orthorhombic NbW2Mo (space group Cmm2), biaxially strained by -3% in the (010) plane by DFT-PBEsol -> lattice constant a 3.076 Å, lattice constant b 4.618 Å, lattice constant c 8.710 Å, density 14.94 g/cm³, mean distance to the nearest neighbour 2.646 Å, shortest distance from W to its first shell of neighbours 2.629 Å